DFT results

When initially bare Mo(100), after adsorbing 5.1 Cl per nm² (0.79 nm² cell) is calculated with r2SCAN+rVV10 (remark: a rebuilt layer, which a real surface needn't reach; from a provisional projection; r2SCAN+rVV10's magnetism here may be an artefact), the mean ICOHP per Cl-Mo bond, added Cl with 2 Mo neighbors is -2.60 eV and the ICOBI bond index of the Cl–Mo bonds, averaged over added Cl with Mo coordination number 2 is 0.39. We ran rev-vdW-DF2 on CHNH<sub>2</sub>* → NH<sub>2</sub>* + CH* on Co/Si-terminated CoSi<sub>2</sub>(110) (remark: this method missed its lab check) and found that its activation energy from the adsorbed reactant is 1.22 eV.